the reaction MoCp(CO)2(NO)* → Mo(CO)2(NO)* + (Cp)* on Mo(111) by harmonic transition-state theory on optB88-vdW//rev-vdW-DF2 (remark: the same calculation in rev-vdW-DF2 missed its lab check on barriers; it probably has a faster way to split) → log10 k_f(200 °C) in s⁻¹ 6.8, log10 k_f(300 °C) in s⁻¹ 8.0, log10 k_f(400 °C) in s⁻¹ 8.9, log10 k_b (s⁻¹ per site, unit coverages) at 300 °C 5.2, log10 of the reaction probability per gas-surface collision at 300 °C 0.0
reaction Ru(EtCp)(dmpd)* → Ru(CH3C(CH2)CHC(CH2)CH2)(EtCp)* + H* on Ru(10-15), dmpd: 2,4-dimethylpentadienyl by harmonic transition-state theory on r2SCAN+rVV10//rev-vdW-DF2 (remark: the same calculation in rev-vdW-DF2 missed its lab check on barriers; the barrier may be far too high, as the path may not begin at the reactant's lowest pose) → log10 k_f(200 °C) in s⁻¹ 2.6, log10 k_f(300 °C) in s⁻¹ 4.5, log10 k_f(400 °C) in s⁻¹ 5.7, log10 k_b (s⁻¹ per site, unit coverages) at 300 °C -9.0, log10 of the reaction probability per gas-surface collision at 300 °C 0.0